Computed values

Ti/W(100) (bcc) with one Ti adatom per cell, slab supercell with a 161 Å² surface area per side
functional: r2SCAN meta-GGA
remark: the bare face reconstructs in this cell
mean W-Ti bond length between added atoms and the substrate: 2.73 Å